Calculated properties

Calculations on the (001) surface of Ca4PdIn (C2/c) (11.2 Å film) with rev-vdW-DF2 (remark: doubtful: it includes the strain energy of another functional's geometry) yield a surface energy per unit area of 0.72 J m-2.